crystal & system & method & remark & electrostatic potential difference (vacuum above minus vacuum below) [mV] \\
\hline
two-layer stack of MgBr$_{2}$ atop ZrSe$_{2}$ in antiparallel AbC CbA order & sites lettered from the bottom, anions in capitals, strained to a common lattice & optB86b-vdW & not checked against measurements & 133.2 \\